First-principles data

r²SCAN gives Ru substituting for Ga (RuGa) in gallium arsenide (remark: the spin is unsure) a no. of unpaired e⁻ (charge +1) of 0.0, a no. of unpaired e⁻ (charge 0) of 1 and a μ_Ru in the PAW sphere at defect charge state q = 0 of 0.57 Bohr magnetons.